When a (112̄0)-oriented surface of wurtzite Si₀.₅Ge₀.₅ (space group #186) (5.9 Å thick hydrogen-passivated film) is calculated with PBE, the film thickness t between the outermost non-hydrogen atom centers is 3.875 Å and the minimum pair distance r_min (H atoms omitted) is 2.404 Å.
When a (0001)-oriented surface of 2H-germanium (13.2 Å thick hydrogen-passivated film) is calculated with PBEsol, the film thickness t between the outermost non-hydrogen atom centers is 10.63 Å and the minimum pair distance r_min (H atoms omitted) is 2.444 Å.
We ran PBEsol on a (0 0 1)-oriented surface of monoclinic ordered Sn₀.₂₅Ge₀.₇₅ (space group #12) (14.3 Å thick hydrogen-passivated film) and found that its film thickness t between the outermost non-hydrogen atom centers is 13.02 Å and its minimum pair distance r_min (H atoms omitted) is 2.481 Å.
When a (101̄1)-oriented surface of R8 silicon (5.8 Å thick hydrogen-passivated film) is calculated with PBE, the film thickness t between the outermost non-hydrogen atom centers is 4.758 Å and the minimum pair distance r_min (H atoms omitted) is 2.326 Å.
When the (110) surface of SnGe (space group F-43m) (8.8 Å film, hydrogen-capped) is calculated with PBE, the film thickness t between the outermost non-hydrogen atom centers is 6.484 Å and the minimum pair distance r_min (H atoms omitted) is 2.657 Å.
We ran PBE on the (11-20) surface of Sn2GeSi (space group R3m) (8.7 Å film, hydrogen-capped) and found that its film thickness t between the outermost non-hydrogen atom centers is 6.494 Å and its minimum pair distance r_min (H atoms omitted) is 2.407 Å.
We ran PBEsol on a (1 0 0)-oriented surface of tetragonal SnSi₂Ge₃ (space group #119) (8.1 Å thick hydrogen-passivated film) and found that its film thickness t between the outermost non-hydrogen atom centers is 6.213 Å and its minimum pair distance r_min (H atoms omitted) is 2.388 Å.
When a (112̄0)-oriented surface of rhombohedral ordered Si₀.₅Ge₀.₂₅Sn₀.₂₅ (space group #160) (8.2 Å thick hydrogen-passivated film) is calculated with PBEsol, the film thickness t between the outermost non-hydrogen atom centers is 6.321 Å and the minimum pair distance r_min (H atoms omitted) is 2.395 Å.
We ran PBE on a (0 0 1)-oriented surface of orthorhombic Ge₂Si (space group #63) (6.6 Å thick hydrogen-passivated film) and found that its film thickness t between the outermost non-hydrogen atom centers is 4.059 Å and its minimum pair distance r_min (H atoms omitted) is 2.379 Å.
We ran PBEsol on a (112̄0)-oriented surface of trigonal ordered Ge₀.₇₅Si₀.₂₅ (space group #156) (11.9 Å thick hydrogen-passivated film) and found that its film thickness t between the outermost non-hydrogen atom centers is 9.922 Å and its minimum pair distance r_min (H atoms omitted) is 2.393 Å.
We ran PBE on the (100) surface of SnSi2 (space group I-4m2) (8.3 Å film, hydrogen-capped) and found that its film thickness t between the outermost non-hydrogen atom centers is 6.298 Å and its minimum pair distance r_min (H atoms omitted) is 2.362 Å.
We ran LDA on the (10-10) surface of 4H-SiC (space group P63mc) (5.3 Å film, hydrogen-capped) and found that its film thickness t between the outermost non-hydrogen atom centers is 4.388 Å and its minimum pair distance r_min (H atoms omitted) is 1.865 Å.
When a (1 1 1)-oriented surface of α-tin (space group #227) (3.8 Å thick hydrogen-passivated film) is calculated with PBEsol, the film thickness t between the outermost non-hydrogen atom centers is 0.833 Å and the minimum pair distance r_min (H atoms omitted) is 2.796 Å.
When a (1 1 0)-oriented surface of orthorhombic ordered Ge₀.₂₅Si₀.₇₅ (space group #51) (4.1 Å thick hydrogen-passivated film) is calculated with r2SCAN, the film thickness t between the outermost non-hydrogen atom centers is 2.605 Å and the minimum pair distance r_min (H atoms omitted) is 2.334 Å.
We ran PBE on a (112̄0)-oriented surface of trigonal Ge₂Sn (space group #164) (4.3 Å thick hydrogen-passivated film) and found that its film thickness t between the outermost non-hydrogen atom centers is 2.151 Å and its minimum pair distance r_min (H atoms omitted) is 2.460 Å.
We ran PBE on a (0 0 1)-oriented surface of monoclinic GeSi₂ (space group #15) (6.5 Å thick hydrogen-passivated film) and found that its film thickness t between the outermost non-hydrogen atom centers is 3.980 Å and its minimum pair distance r_min (H atoms omitted) is 2.353 Å.
When a (112̄0)-oriented surface of trigonal Sn₂SiGe₃ (space group #156) (6.3 Å thick hydrogen-passivated film) is calculated with PBEsol, the film thickness t between the outermost non-hydrogen atom centers is 4.326 Å and the minimum pair distance r_min (H atoms omitted) is 2.395 Å.
We ran PBEsol on the (100) surface of Ge4Si (space group C2/m) (5.7 Å film, hydrogen-capped) and found that its film thickness t between the outermost non-hydrogen atom centers is 4.548 Å and its minimum pair distance r_min (H atoms omitted) is 2.388 Å.
We ran r2SCAN on a (1 1 0)-oriented surface of tetragonal ordered Sn₀.₂₅Si₀.₂₅Ge₀.₅ (space group #122) (4.2 Å thick hydrogen-passivated film) and found that its film thickness t between the outermost non-hydrogen atom centers is 2.165 Å and its minimum pair distance r_min (H atoms omitted) is 2.380 Å.
We ran PBE on a (101̄1)-oriented surface of lonsdaleite (carbon) (space group #194) (4.8 Å thick hydrogen-passivated film) and found that its film thickness t between the outermost non-hydrogen atom centers is 4.752 Å and its minimum pair distance r_min (H atoms omitted) is 1.528 Å.
When the (100) surface of Si3GeSn2 (space group Imm2) (8.2 Å film, hydrogen-capped) is calculated with PBEsol, the film thickness t between the outermost non-hydrogen atom centers is 6.286 Å and the minimum pair distance r_min (H atoms omitted) is 2.341 Å.
When a (1 0 0)-oriented surface of orthorhombic ordered Sn₀.₂₅Si₀.₇₅ (space group #51) (8.0 Å thick hydrogen-passivated film) is calculated with PBE, the film thickness t between the outermost non-hydrogen atom centers is 6.474 Å and the minimum pair distance r_min (H atoms omitted) is 2.359 Å.